Calculated properties

r²SCAN on r²SCAN+rVV10 geometries gives a surface Si atom (bonded to Cl and 2 Si, and to O of the adsorbate; 1.9 Å below the adsorbate-free surface's top heavy atom) beside reacted SO2 (inserted into a surface Si-Si bond) on Cl–Si(100)(2×1) with one Si–Cl bond per dimer atom (at a coverage of 0.85/nm²) (remark: other products may be lower) an atoms-in-molecules (AIM) charge on Si in the ground state of 1.42 e and a Q_Bader of Si (final state, incl. core-hole charge) of 0.60 e.
r2SCAN gives substitutional Si on the Ga site at the (10-10) IDB* in GaN (P63mc) (charge state +1) a Q_Bader(Si), site nearest the fault plane of 3.14 e, a distance between silicon and its closest atom, for Si on the site nearest the fault plane of 1.775 Å, a silicon Bader net charge away from the fault (bulk-like site) of 3.14 e and a distance between Si and its closest neighboring atom, far from the fault of 1.778 Å.
r²SCAN on r²SCAN+rVV10 geometries predicts that a Si atom (in C4H12NSi; bonded to 2 C and N, and to O of the surface) of the adsorbed product of the step SiMe2(NMe2)2 → SiMe2(NMe2)* + NMe2* on bare α-Al2O3(0001) (coverage 0.73 per nm²) (remark: the product may have lower forms) has an atoms-in-molecules (AIM) charge on Si in the ground state of 2.92 e, a Q_Bader of Si (final state, incl. core-hole charge) of 2.31 e and an increase in the adsorbate's Bader electron population with the core hole (an overestimate of the charge transfer) of 0.26.
r²SCAN on r²SCAN+rVV10 geometries gives a surface Si atom (bonded to F and 2 O, and to C of the adsorbate; 1.5 Å below the adsorbate-free surface's top heavy atom) beside reacted AlMe3 (split into C2H6Al (on F and O) and CH3 (on Si)) on amorphous SiO2 surface at a coverage of 4.1 F atoms per nm² (at a coverage of 0.69/nm²) (remark: one small patch, and a learned potential made the glass; the surface is metastable, as it has a lower form; other products may be lower) an atoms-in-molecules (AIM) charge on Si in the ground state of 3.12 e and a Q_Bader of Si (final state, incl. core-hole charge) of 2.99 e.
r2SCAN gives the silicon-nitrogen pair (Si(Hf)–N(i)) in monoclinic HfO2 (charge +3, atom: Si with 4 O at 1.70 to 1.78 Å and 1 N at 1.87 Å, part of the defect) a QTAIM atomic charge of Si in the ground state of 3.16 e.
r2SCAN gives yttrium replacing hafnium (Y(Hf)) in hafnon (HfSiO4) (charge -1, atom: Si with 4 O at 1.61 to 1.63 Å, 3.0 Å from the defect) a QTAIM atomic charge of Si in the ground state of 3.19 e and a change in Si Bader charge relative to the perfect crystal of 0.00 e.
r²SCAN on r²SCAN+rVV10 geometries predicts that a surface Si atom (bonded to H, Si and Ge, and to C of the adsorbate; 0.1 Å below the adsorbate-free surface's top heavy atom) beside intact adsorbed 1,3-dimethylimidazol-2-ylidene on H/Si0.5Ge0.5(100)-(2×1) with two H per dimer, one on each atom (at a coverage of 0.82/nm²) (remark: one random arrangement of the alloy; at best metastable, as a reacted form is lower; a bond of the surface opens) has an atoms-in-molecules (AIM) charge on Si in the ground state of 1.21 e and a Q_Bader of Si (final state, incl. core-hole charge) of 0.34 e.
r²SCAN on r²SCAN+rVV10 geometries gives a Si atom (in FSi; bonded to F, and to Ni and 2 Si of the surface) of reacted SiF2 (split into FSi (on Ni and Si) and F (on Si)) on bare NiSi(010), in the setting Pnma, whose b is the shortest axis (coverage 0.89 per nm²) (remark: the thin slab distorts; the surface is metastable, as it has a lower form; other products may be lower) an atoms-in-molecules (AIM) charge on Si in the ground state of 1.04 e, a Q_Bader of Si (final state, incl. core-hole charge) of 0.17 e and an increase in the adsorbate's Bader electron population with the core hole (an overestimate of the charge transfer) of 1.79.
r²SCAN on r²SCAN+rVV10 geometries predicts that a surface Si atom (bonded to 3 N, and to F of the adsorbate; 2.3 Å below the adsorbate-free surface's top heavy atom) beside reacted SiF4 (split into F3Si (on N) and F (on Si)) on a-Si3N4 with 4.3 NH2/nm² and 4.3 NH/nm² (at a coverage of 0.86/nm²) (remark: one small patch, and a learned potential made the glass; the surface is metastable, as it has a lower form; other products may be lower) has an atoms-in-molecules (AIM) charge on Si in the ground state of 3.12 e and a Q_Bader of Si (final state, incl. core-hole charge) of 3.17 e.
r²SCAN on r²SCAN+rVV10 geometries predicts that a Si atom (bonded to F and 3 C) of intact adsorbed SiMe3F on adsorbate-free Ru (0001) facet (at a coverage of 0.99/nm²) (remark: at best metastable, as a reacted form is lower) has an atoms-in-molecules (AIM) charge on Si in the ground state of 2.90 e.
r²SCAN on r²SCAN+rVV10 geometries predicts that a surface Si atom (bonded to H, 3 Co and 3 Si, and to Si of the adsorbate; 0.1 Å below the adsorbate-free surface's top heavy atom) beside reacted SiHCl3 (split into Cl2Si (on Co and Si), H (on Si) and Cl (on Co and Si)) on CoSi2(111) (bare, Si-Co-Si termination) (at a coverage of 0.91/nm²) (remark: other products may be lower) has an atoms-in-molecules (AIM) charge on Si in the ground state of 0.92 e and a Q_Bader of Si (final state, incl. core-hole charge) of -0.14 e.
r2SCAN predicts that the phosphorus-nitrogen pair (P(C)–N(i)) in 4H-SiC (P63mc) (4H polytype, 0 charge state, C site with 4 Si neighbors at 1.88–1.90 Å) has a Bader effective charge of an individual Si atom at a distance of 1.6 Å from the defect center of 2.68 e, a Bader effective charge of an individual Si atom at a distance of 1.9 Å from the defect center of 2.68 e, a Bader effective charge of an individual C atom at a distance of 2.0 Å from the defect center of -1.66 e, a Bader effective charge of an individual C atom at a distance of 2.5 Å from the defect center of -2.72 e, a Bader effective charge of an individual Si atom at a distance of 2.5 Å from the defect center of 2.81 e and a Bader effective charge of an individual C atom at a distance of 2.6 Å from the defect center of -2.73 e.
r²SCAN on r²SCAN+rVV10 geometries gives a Si atom (in C6H16NSi; bonded to 2 H and N, and to 3 Mo of the surface) of reacted SiH3(NiPr2) (split into C6H16NSi (on Mo) and H (on Mo)) on adsorbate-free Mo (110) facet (at a coverage of 0.89/nm²) (remark: other products may be lower) an atoms-in-molecules (AIM) charge on Si in the ground state of 1.44 e, a Q_Bader of Si (final state, incl. core-hole charge) of 0.63 e and an increase in the adsorbate's Bader electron population with the core hole (an overestimate of the charge transfer) of 1.12.
r²SCAN on r²SCAN+rVV10 geometries gives a Si atom (in C3H9Si; bonded to 3 C, and to N of the surface) of the adsorbed product of the step N-H* + SiMe3(NMe2) → N-SiMe3* + HNMe2 on (111)-oriented TiN with one NH on every N site of the next growth layer (at a coverage of 1.08/nm²) (remark: an idealized termination; the product may have lower forms; the hole is probably overscreened in this small cell) a Q_Bader of Si (final state, incl. core-hole charge) of 2.23 e and an increase in the adsorbate's Bader electron population with the core hole (an overestimate of the charge transfer) of 0.58.
r²SCAN (VASP) predicts that Si substituting for Ge at an intrinsic stacking fault (ISF) on (111) in Ge (Fd-3m) (charge state 0) has a Q_Bader(Si), site nearest the fault plane of 0.3 e, a distance from Si on the site closest to the fault plane to its nearest Ge neighbor of 2.420 Å, an off-site shift Δr(Si) at the site closest to the fault of 0.00 Å, a silicon Bader net charge away from the fault (bulk-like site) of 0.3 e, a distance from Si to its nearest Ge neighbor in the bulk-like region far from the fault of 2.419 Å and an off-center displacement of Si far from the fault of 0.00 Å.
r2SCAN predicts that the fluorine-hydrogen pair (F(O)–H(i)) in sinoite (Si2N2O) (charge -2, atom: Si with 1 H at 1.56 Å, 1 F at 1.75 Å, 3 N at 1.90 to 1.97 Å and 1 Si at 2.36 Å, 1.0 Å from the defect) has a QTAIM atomic charge of Si in the ground state of 2.81 e and a change in Si Bader charge relative to the perfect crystal of -0.32 e.
r²SCAN (VASP) gives Si on In's site at the intrinsic stacking fault on (111) in InP (F-43m) (charge +1) a Q_Bader(Si), site nearest the fault plane of 1.8 e, a distance from Si on the site closest to the fault plane to its nearest P neighbor of 2.307 Å, an off-site shift Δr(Si) at the site closest to the fault of 0.01 Å, a silicon Bader net charge away from the fault (bulk-like site) of 1.8 e, a distance from Si to its nearest P neighbor in the bulk-like region far from the fault of 2.307 Å and an off-center displacement of Si far from the fault of 0.00 Å.
r²SCAN on r²SCAN+rVV10 geometries gives a Si atom (in H3OSi; bonded to 2 H and O, and to O of the surface) of the adsorbed product of the step O-SiH3* + H2O → O-SiH2(OH)* + H2 (earlier: SiH3(NiPr2) binds at O-H and loses NiPr2 as HNiPr2) on amorphous InGaZnO4 surface with OH at an areal density of 6.9 nm⁻² (at a coverage of 0.86/nm²) (remark: one small patch, and a learned potential made the glass; the surface is metastable, as it has a lower form; the product may have lower forms) an atoms-in-molecules (AIM) charge on Si in the ground state of 2.95 e, a Q_Bader of Si (final state, incl. core-hole charge) of 2.60 e and an increase in the adsorbate's Bader electron population with the core hole (an overestimate of the charge transfer) of 0.33.
r²SCAN on r²SCAN+rVV10 geometries gives a Si atom (bonded to 3 H and N) of gaseous (dimethylamino)silane (SiH3(NMe2)) (molecule in isolation) an atoms-in-molecules (AIM) charge on Si in the ground state of 2.73 e and a Q_Bader of Si (final state, incl. core-hole charge) of 2.15 e.
r²SCAN on r²SCAN+rVV10 geometries gives a surface Si atom (bonded to 3 Ti, and to C and Co of the adsorbate; 0.2 Å above the adsorbate-free surface's top heavy atom) beside reacted CoCp(CO)2 (split into C5H5Co (on Si and Ti), CO (on Ti) and CO (on Si and Ti)) on bare TiSi2 (001) substrate (C54 phase) (at a coverage of 0.64/nm²) (remark: the thin slab distorts; the surface is metastable, as it has a lower form; other products may be lower) an atoms-in-molecules (AIM) charge on Si in the ground state of 0.49 e and a Q_Bader of Si (final state, incl. core-hole charge) of -0.28 e.